Computed values

Task: estimate the r2SCAN+rVV10 result for 3 Ir atoms clustered on an α-cristobalite SiO2(101) surface having 4.9 single surface hydroxyls (one OH per Si) per nm² (most stable cluster geometry obtained, surface reaction not included) (remark: this method missed its lab check; rests on an intact structure that is metastable against reacting with the surface).
Answer: E/atom above the bulk metal 4.10 eV and binding energy per atom relative to free atoms (positive = bound) 3.48 eV

Task: estimate the rev-vdW-DF2 result for Mo_6 on Si(111) terminated with 1 ML CH3, counted as one CH3 per top Si atom (most stable cluster geometry obtained, surface reaction not included) (remark: the same calculation in r2SCAN+rVV10 missed its lab check; rests on an intact structure that is metastable against reacting with the surface).
Answer: E/atom above the bulk metal 3.02 eV, binding energy per atom relative to free atoms (positive = bound) 3.74 eV, fragmentation energy, N → 4 + 2 atoms, both fragments adsorbed 5.36 eV and fragmentation energy, N → 3 + 3 atoms, both fragments adsorbed 7.17 eV